Simulation summary

Within transition-state theory on optB88-vdW//r2SCAN+rVV10, H2O adsorbed on a full inhibitor layer of 3-hexyne (bound by hexyne + H* → C6H11*; 2.7 per nm²) on OH-terminated a-MoO3 (4.1 OH/nm²) as a model for molybdenum native oxide (1.46 nm² supercell, gas pressure 10 Pa) (remark: r2SCAN+rVV10 missed its lab check on layers' densities and losses; one patch of a glass that a learned potential made) is found to have a log10 of the equilibrium fractional coverage by the intact molecule, ignoring reactions (250 °C) of -4.1.
Tricarbonyl(2,3-dimethylbutadiene)ruthenium adsorbed on bare noncrystalline HfO2 (1.19 nm² supercell, gas pressure 10 Pa) was studied in transition-state theory on optB88-vdW//r2SCAN+rVV10 (remark: not checked against measurements; one patch of a glass that a learned potential made), where its log10 of the equilibrium fractional coverage by the intact molecule, ignoring reactions (250 °C) equals -3.1.
Within transition-state theory on optB88-vdW//r2SCAN+rVV10, MoCl5 adsorbed on a full inhibitor layer of (dimethylamino)trimethylsilane (bound by SiMe3(NMe2) + H* → SiC3H9* + C2H7N; 3.3 per nm²) on Si0.5Ge0.5(100), with OH on each dimer's Si and H on its Ge, on alternate sides of the row (1.22 nm² cell, gas at 10 Pa) (remark: not checked against measurements; one random arrangement of the alloy; with estimated vibrations) is found to have a log10 of the equilibrium fractional coverage by the intact molecule, ignoring reactions (400 °C) of -6.8.
Within transition-state theory on r2SCAN+rVV10, tricarbonyl(1,3-cyclohexadiene)ruthenium adsorbed on bare cubic TaN(100), distorted (1.54 nm² cell, gas at 10 Pa) (remark: not checked against measurements; a structure isn't fully relaxed; the ideal slab's distortion is peculiar to this cell) is found to have a log10 of the equilibrium fractional coverage by the intact molecule, ignoring reactions (250 °C) of 0.0.